DFT results

| crystal | case | theory | remark | d(Si-H), q = 0 [Å] | harmonic Si–H stretching wavenumber in charge state 0 [cm-1] | anharmonic silicon-hydrogen stretching wavenumber, charge 0 [cm-1] | harmonic Si–²H stretching frequency, charge state 0 [cm-1] | anharmonically corrected Si-D stretch wavenumber for charge state 0 [cm-1] |
|---|---|---|---|---|---|---|---|---|
| Si dangling bond (backed by three O) with added H near the interface of nitrided SiO2 on Si(001) | d_int = 5.9 Å (in a-SiO2, from interface #1) | r²SCAN | one site in one model; this method missed its lab check | 1.458 | 2377 | 2323 | 1711 | 1682 |
| a Si dangling bond (backed by three Si) with added H near the interface of Al2O3 on Si(001) | 0.9 Å into the Si from interface 1, the upper (001) face of Si against Al2O3 | r²SCAN | one site in one model; this method missed its lab check | 1.490 | 2178 | 2113 | 1567 | 1534 |
| Si dangling bond (backed by two Si and one O) with added H near the interface of HfO2/SiO2 on Si(001) (model 2) | top interface SiO2/Si(001), no. 1, 0.6 Å on the Si side | r²SCAN | one site in one model; this method missed its lab check | 1.489 | 2168 | 2097 | 1560 | 1523 |
| Si vacancy with added 2 H near the interface of Si3N4 on Si(001) | Si side of interface 1, d = 3.8 Å | r²SCAN | one site in one model; this method missed its lab check | 1.479 | 2225 | 2144 | 1601 | 1559 |
| near-interface oxygen vacancy with H and F added to it in the a-SiO2/a-InGaZnO4 stack (model 2) | d_int = 5.7 Å (in a-SiO2, from interface #1) | r²SCAN | one site in one model; this method missed its lab check | 1.454 | 2409 | 2356 | 1733 | 1706 |
| a Si dangling bond (backed by three Si) with added H near the interface of HfO2 on Si(001) | 0.6 Å into the Si from interface 1, the upper (001) face of Si against HfO2 | r²SCAN | one site in one model; this method missed its lab check | 1.480 | 2241 | 2176 | 1613 | 1579 |
| a Si dangling bond (backed by two N and one O) with added H near the interface of Si4O5N2 on Si(001) | 4.1 Å into the amorphous Si4O5N2 from interface 1 | r²SCAN | one site in one model; this method missed its lab check | 1.465 | 2306 | 2239 | 1659 | 1624 |